First-principles data

Task: estimate the RPBE result for the hcp Ru (11$\bar{2}$3)[1$\bar{1}$00] symmetrical tilt grain boundary containing W (1.21 at/nm² of solute) (remark: the same calculation in r2SCAN missed its lab check).
Answer: most negative segregation energy among the sites, from the most stable site in bulk Ru (negative = attractive) -0.27 eV